The (-111) facet of C11H11NO5Zn (No. 2) (terminated by 3 H, with OH3 beneath, from the bulk band edges) was studied in HSE, where its electron affinity χ equals 2.48 eV.
The (010) surface of BaTeF6 (Fdd2) (ending in F over F, from the bulk band edges) was studied in r²SCAN, where its electron affinity χ equals 2.74 eV.